Li4FeSnO6 (C2) | r2SCAN+U shifted to the HSE06 gap | n(0): 2.18 | optical permittivity ε_opt: 4.75 | refractive index at 589 nm: 2.12 | optical anisotropy Δn in the long-wavelength limit: 0.221 | 589 nm birefringence: 0.746 | direct-transition absorption onset at α = 1 × 10⁴ cm⁻¹: 1.74 eV
Rh₈Pt₂Al (#12) | r²SCAN | average volume per atom: 14 A^3/atom
La₁₂Co₆In (#204) | r²SCAN | Weiss constant θ: 199 K
Zr₁₂AlSn₃ (#123) | r²SCAN | heat of formation: -0.4 eV/atom
Ba₂ScAlTe₅ (#36) | r2SCAN+rVV10 | nearest-neighbour bond length d(Al–Te): 2.57 Å | nearest-neighbour bond length d(Sc–Te): 2.84 Å | nearest-neighbour bond length d(Ba–Te): 3.43 Å
AgCrO₄ (#63) | HSE06 | maximum magnitude of the atomic-sphere moment μ(Ag): 0.47 μB
ScIn(AsO₄)₂ (#119) | r²SCAN | B/G ratio: 2.29 | longitudinal speed of sound: 6.97 km/s | shear wave velocity: 3.66 km/s | mean acoustic wave velocity: 4.10 km/s | ΘD: 536 K | minimum phonon thermal conductivity: 1.5 W/m-K
Ca(BF4)2 (C2/m) | r²SCAN | B/G ratio: 1.05 | longitudinal speed of sound: 3.35 km/s | shear wave velocity: 2.17 km/s | mean acoustic wave velocity: 2.38 km/s | ΘD: 303 K | minimum phonon thermal conductivity: 0.78 W/m-K
Sb₃Se₂ (#166) | r2SCAN+rVV10 | heat of formation: -0.1 eV/atom
P₄O₈ (#15) | r2SCAN+rVV10 | me*: 1.80 mₑ
Nb₄SnC₂N (#187) | r²SCAN | nearest-neighbour bond length d(Nb–C): 2.16 Å | nearest-neighbour bond length d(Nb–N): 2.33 Å | nearest-neighbour bond length d(Nb–Sn): 3.03 Å
Hf₃Ni₄Ge₂Si₂ (#71) | r²SCAN | nearest-neighbour bond length d(Ni–Si): 2.34 Å | nearest-neighbour bond length d(Ni–Ge): 2.39 Å | nearest-neighbour bond length d(Hf–Si): 2.71 Å | nearest-neighbour bond length d(Hf–Ni): 2.73 Å
L12 FeNi₃ (#221) | r²SCAN | Fe 3d orbital occupancy per atom: 6.6 | band center ε_3d − EF of occupied Fe states: -3.84 eV | Ni 3d orbital occupancy per atom: 8.8 | band center ε_3d − EF of occupied Ni states: -2.52 eV
BaSrCu₂ (#186) | r2SCAN+rVV10 | L*: 82 | color coordinate a*: 4 | CIELAB yellow-blue coordinate b*: 16 | chroma in the CIE L*a*b* colour space: 16
La₂Pt₄InSb₃ (#115) | r²SCAN | bulk resistivity times mean free path along the axis where the product is largest: 26.5 ×10⁻¹⁶ Ω m²
C₅H₁₅Cl₂NPW (#2) | r2SCAN+rVV10 | elastic stiffness constant C11: 23.5 GPa | elastic stiffness constant C12: 6.6 GPa | elastic stiffness constant C13: 4.0 GPa | elastic stiffness constant C22: 26.6 GPa | elastic stiffness constant C23: 6.5 GPa | elastic stiffness constant C33: 21.9 GPa